First-principles data

compound  system  method  remark  result
Cl2 adsorbed on fluorinated bixbyite Y2O3(111), with 3.1 bridging F per nm²  coverage 0.52 per nm², intact  ωB97M-V//r2SCAN+rVV10  not checked against measurements; partly dissociated, with a bond stretched by over 18%; at best metastable, as a reacted form is lower in r2SCAN+rVV10  adsorption energy (negative if bound) -0.38 eV
W(NtBu)2(NMe2)2 adsorbed on fluorinated bixbyite In2O3(111), with 3.4 bridging F per nm²  molecular adsorbate, areal density 0.56 nm⁻²  RPBE-D3//r2SCAN+rVV10  not checked against measurements; a bond of the surface opens  adsorption energy (negative if bound) -1.33 eV
HCOOH/Rh(211) with 1.7 EtCp nm⁻² preadsorbed  supercell area of 1.78 nm²  RPBE//rev-vdW-DF2  the same calculation in rev-vdW-DF2 missed its lab check on clean surfaces  adsorption energy E_ads (negative = bound) -0.25 eV
CF2 on GaAs(100)-(2×2) whose top layer is As dimers, each capped by one H  molecular adsorbate, areal density 0.78 nm⁻²  rev-vdW-DF2//r2SCAN+rVV10  not checked against measurements; at best metastable, as a reacted form is lower in r2SCAN+rVV10; a bond of the surface opens  adsorption energy (negative if bound) -1.24 eV